DFT results

LDA run on PtKO6I in P312, no. 149 finished: conduction-band effective mass = 1.51 m₀
r2SCAN run on Al7N2P5 in R3m, no. 160, using the Ga7N2P5 cell parameters finished: ⟨dNN⟩ = 2.174 Å, d_avg (Al site to first-shell neighbours) = 2.251 Å